DFT results

Compound & Space group & Theory & Result \\
\hline
CsMgBi & P4/nmm, No. 129 & DFT (r2SCAN) & hole mass (harmonic mean over directions) 0.450 m_e; shear modulus (Hill average) 10.67 GPa; Young's modulus (Hill average) 26.51 GPa; elastic constant C11 42.90 GPa; elastic constant C12 5.77 GPa \\
AlYO3 & P3m1, No. 156 & DFT (r2SCAN) & hole mass (harmonic mean over directions) 1.338 m_e \\